Computed values

ScSi2NbO8 (space group I-4m2) (-3.6% (110) biaxial strain) was studied in DFT (r2SCAN), where its hole conductivity effective mass (directional harmonic mean) equals 2.494 m_e, its strain energy E_s equals 32.79 meV per atom and its average in-plane stress (σ_xx + σ_yy)/2 (tensile > 0) equals -14.03 GPa.
MoCSi (space group I4mm) (+2% (001) biaxial strain) was studied in DFT (r2SCAN), where its lattice parameter a equals 3.015 angstrom, its lattice parameter c equals 8.589 angstrom, its density equals 5.788 g/cm3, its mean nearest-neighbour distance equals 2.049 angstrom, its shortest center-to-vertex distance in the Mo coordination polyhedron equals 2.155 angstrom and its longest Mo bond length in the first coordination shell equals 2.155 angstrom.